1. wurtzite ZnO (P63mc), N on O's site next to a vacancy of Zn, charge -2, Cs symmetry, local vibrational mode: the highest of 3: PBEsol at r2SCAN's lattice (remark: its lab check passed, but had no case like this) wave number within the harmonic approximation 652 1/cm
2. wurtzite GaN (P63mc), Li on Ga's site next to Mg on Ga's site, charge -1, C1 but nearly Cs symmetry, local vibrational mode: the highest of 5, mostly of atoms other than the defect's Li, in a phonon gap: RPBE at r2SCAN's lattice (remark: its lab check passed, but had no case like this) wave number within the harmonic approximation 483 1/cm
3. α-cristobalite SiO2(101) with 4.9 single silanols per nm², band of the O-C stretch of CH3 bonded to O (mixed with the Hf-O stretch of O bonded to C and Hf; the highest in wavenumber of 3 such; one mode per cell) at the reacting site before the step O-Hf(OMe)3* → O-HfH(OMe)2* + H2C=O (earlier: Hf(OMe)4 monomer binds at O-H and loses OMe as MeOH), 1.6 nm² cell: r2SCAN+rVV10 (remark: such values missed their lab check in r2SCAN+rVV10) wave number (harmonic) 1207 1/cm, harmonic wavenumber ν̃ of the deuterated analogue (D instead of H) 1204 1/cm
4. cubic yttrium oxide, pair made of a silicon atom occupying an yttrium lattice site and a hydrogen interstitial, charge 0, C3 symmetry, local vibrational mode: the highest of 4, mainly a stretch of Si-H: DFT-r2SCAN (remark: the structure may be metastable in r2SCAN) wave number within the harmonic approximation 2342 1/cm, ω_harm (defect H → D) 1685 1/cm, harmonic LVM frequency ω with ³⁰Si instead of ²⁸Si as the defect Si atom 2339 1/cm
5. (0001)-oriented hexagonal La2O3 with a hydroxylated surface (OH coverage: 10.0 nm⁻²), band of the O-H stretch of weakly hydrogen-bonded OH bonded to three La (the higher in wavenumber of 2 such; 2 modes per cell) at the reacting site before the step O-H* + MoO2Cl2 → O-MoO2Cl* + HCl, cell covering 1.2 square nanometres: r2SCAN+rVV10 (remark: such values missed their lab check in r2SCAN+rVV10; one of several forms of this termination) intensity-weighted ⟨ν̃_harm⟩ 3781 1/cm, harmonic wavenumber ν̃ of the deuterated analogue (D instead of H) 2752 1/cm
6. bare Mo(110), band of the bend of CH bonded to two C and Ru (mixed with the C-C stretch of CH bonded to two C and Ru; the 3rd highest in wavenumber of 6 such; 2 modes per cell) at the reacting site after the step RuCp2 → Ru(C5H5)* + C5H5*, 1.1 nm² cell: DFT-PBEsol (remark: such values missed their lab check in r2SCAN+rVV10; the product may have lower forms) intensity-weighted ⟨ν̃_harm⟩ 1035 1/cm
7. m-HfO2(-111) surface without adsorbates, band of the rock of CH3 bonded to Si (the 3rd highest in wavenumber of 3 such; one mode per cell) at the reacting site after the step SiMe3(NMe2) → SiMe3* + NMe2*, cell covering 1.3 square nanometres: DFT-PBEsol (remark: such values missed their lab check in r2SCAN+rVV10; the product may have lower forms) wave number (harmonic) 632 1/cm
8. Ru(0001), with a quarter layer of O in hcp hollows (2×2), band of the up-and-down vibration of H bonded to three Ru (one mode per cell) at the reacting site after the step Pt(MeCp)Me3 → C9H15Pt* + H* (Pt(MeCp)Me3 dissociates at a C-H bond of the ring's methyl), 1.0 nm² cell: DFT-PBEsol (remark: such values missed their lab check in r2SCAN+rVV10; the product may have lower forms) wave number (harmonic) 1197 1/cm
9. unpassivated Ge(100) reconstructed into asymmetric dimers with p(2×2) periodicity, band of the skeletal bend at Ge bonded to three Ge and N (mixed with the motion of the slab's own bonds; skeletal bend at N bonded to two C and Ge; one mode per cell) at the reacting site after the step Hf(NMe2)4 → Hf(NMe2)3* + NMe2*, cell covering 1.3 square nanometres: rev-vdW-DF2 (remark: the product may have lower forms) wave number (harmonic) 291 1/cm
10. zinc-blende aluminum arsenide, pair made of a carbon atom occupying an arsenic lattice site and a vacancy on the arsenic sublattice, charge +2, Cs symmetry, local vibrational mode: the 6th highest of 8, in a phonon gap: DFT-r2SCAN (remark: its lab check passed, but had no case like this; the structure may be metastable in r2SCAN) wave number within the harmonic approximation 268 1/cm, harmonic vibrational wavenumber after ¹²C → ¹³C isotopic substitution of the defect's C 267 1/cm
11. otherwise hydrogen-saturated 2×1 silicon (001) surface, band of the antisymmetric Si-H stretch of SiH3 bonded to Ge (2 modes per cell) at the reacting site after the step SiH3CH3(g) → SiH3* + CH3* (at the two atoms of one dimer (bare Si and bare Ge)), cell covering 2.4 square nanometres: rev-vdW-DF2 (remark: the product may have lower forms) intensity-weighted ⟨ν̃_harm⟩ 2144 1/cm
12. clean Rh(111), band of the antisymmetric N-C stretch of CH3 bonded to N (mixed with the rock of CH3 bonded to N; the lower in wavenumber of 2 such; one mode per cell) at the reacting site after the step SiMe3(NMe2) → SiMe3* + NMe2*, cell covering 1.0 square nanometres: r2SCAN+rVV10 (remark: such values missed their lab check in r2SCAN+rVV10; the product may have lower forms) wave number (harmonic) 1020 1/cm, harmonic wavenumber ν̃ of the deuterated analogue (D instead of H) 798 1/cm
13. β-Si3N4(0001) with surface densities of 6.0 nm⁻² for NH2 and 6.0 nm⁻² for NH, band of the free N-H stretch of hydrogen-bonded NH2 bonded to Si (one mode per cell) at the reacting site after the step N-HfCl2(NH2)* + NH3 → N-HfCl(NH2)2* + HCl (earlier: HfCl4 binds at N-H and loses Cl as HCl, then NH3 replaces the grafted group's Cl with NH2, releasing HCl), cell covering 1.5 square nanometres: rev-vdW-DF2 (remark: such values missed their lab check in r2SCAN+rVV10; the product may have lower forms) wave number (harmonic) 3444 1/cm
14. 4H-silicon carbide, pair made of a magnesium atom occupying a silicon lattice site and a vacancy on the carbon sublattice, 4H polytype, charge -2, Cs symmetry, local vibrational mode: the 2nd highest of 3, mostly of atoms other than the defect's Mg, in a phonon gap: HSE06 at r2SCAN's lattice (remark: its lab check passed, but had no case like this) wave number within the harmonic approximation 690 1/cm
15. Ir(111), with a quarter layer of O in fcc hollows (2×2), band of the symmetric Ru-C stretch of CH bonded to two C and Ru (one mode per cell) at the reacting site after the step RuCp2 → C10H9Ru* + H* (RuCp2 dissociates at a C-H bond of a ring), 1.0 nm² cell: rev-vdW-DF2 (remark: such values missed their lab check in r2SCAN+rVV10; the product may have lower forms) wave number (harmonic) 320 1/cm
16. zinc-blende InP (F-43m), interstitial O, charge 0, C1 but nearly Cs symmetry, further mode above the host's phonon bands: the only one calculated, largest on a P with 4 In as neighbours: DFT-r2SCAN (remark: the defect has a further local mode, which wasn't calculated) wave number within the harmonic approximation 351 1/cm
17. hydroxylated m-ZrO2(001) (7.5 μ-OH per nm²), band of the symmetric Si-C stretch of CH3 bonded to Si (one mode per cell) at the reacting site after the step O-H* + SiMe3(NMe2) → O-SiMe3* + HNMe2, cell covering 1.1 square nanometres: rev-vdW-DF2 (remark: such values missed their lab check in r2SCAN+rVV10; the product may have lower forms) wave number (harmonic) 602 1/cm
18. clean Al(111), band of the rock of CH3 bonded to N (the 3rd highest in wavenumber of 3 such; one mode per cell) at the reacting site before the step SiMe3* → SiMe2* + Me* (earlier: SiMe3(NMe2) dissociates at its bond to NMe2), cell covering 1.1 square nanometres: DFT-PBEsol (remark: such values missed their lab check in r2SCAN+rVV10) wave number (harmonic) 1048 1/cm
19. zinc-blende gallium phosphide, pair made of a cadmium atom occupying a gallium lattice site and a silicon atom occupying a gallium lattice site, charge 0, Cs symmetry, local vibrational mode: the highest of 3, mainly a stretch of P-Si: RPBE at r2SCAN's lattice harmonic mode frequency ω (64-site supercell, Brillouin zone sampled at one point) 477 1/cm
20. cubic boron arsenide (F-43m, no. 216), pair made of a vacancy on the boron sublattice and a hydrogen interstitial, charge 0, C3v symmetry, local vibrational mode: the 2nd highest of 2, a bend or wag of H across its bond to As, 2-fold degenerate, in a phonon gap: PBEsol at r2SCAN's lattice (remark: its lab check passed, but had no case like this) harmonic mode frequency ω (64-site supercell, Brillouin zone sampled at one point) 428 1/cm
21. rock-salt magnesium oxide, pair made of a lithium atom occupying a magnesium lattice site and a hydrogen interstitial, charge 0, Cs symmetry, local vibrational mode: the highest of 2, mainly a stretch of O-H: RPBE at r2SCAN's lattice (remark: rough, as the stretch pulls hard on its neighbours) wave number within the harmonic approximation 3360 1/cm
22. amorphous InGaZnO4 with a surface OH density of 6.9 nm⁻², band of the bend of OH bonded to Ga and In (the highest in wavenumber of 5 such; one mode per cell) at the reacting site after the step O-SiH2(NEt2)* + H2O → O-SiH2(OH)* + HNEt2 (earlier: SiH2(NEt2)2 binds at O-H and loses NEt2 as HNEt2), cell covering 1.2 square nanometres: r2SCAN+rVV10 (remark: such values missed their lab check in r2SCAN+rVV10; one small patch, and a learned potential made the glass; the product may have lower forms) wave number (harmonic) 1100 1/cm, harmonic wavenumber ν̃ of the deuterated analogue (D instead of H) 809 1/cm
23. clean TiN(100), band of the antisymmetric Si-C stretch of CH3 bonded to Si (mixed with the rock of CH3 bonded to Si; N-Si stretch of Si bonded to three C and N; the higher in wavenumber of 2 such; one mode per cell) at the reacting site after the step SiMe3Cl → SiMe3* + Cl*, cell covering 1.2 square nanometres: rev-vdW-DF2 (remark: such values missed their lab check in r2SCAN+rVV10; the product may have lower forms) wave number (harmonic) 710 1/cm
24. tungstenite (tungsten disulfide) (P63/mmc, no. 194), pair made of a vacancy on the tungsten sublattice and a hydrogen interstitial, 2H polytype, at the measured lattice, charge -1, Cs symmetry, local vibrational mode: the 2nd highest of 3, a bend or wag of H across its bond to S: DFT-r2SCAN (remark: the ground state's spin is unsure) wave number within the harmonic approximation 711 1/cm, ω_harm (defect H → D) 514 1/cm, harmonic vibrational wavenumber after ³²S → ³⁴S substitution of one S atom 1.35 Å from the H of the defect 710 1/cm
25. cubic Sc2O3 (Ia-3), interstitial H, charge -1, C3 symmetry, local vibrational mode: the 2nd highest of 2: HSE06 at r2SCAN's lattice harmonic mode frequency ω (80-site supercell, Brillouin zone sampled at one point) 949 1/cm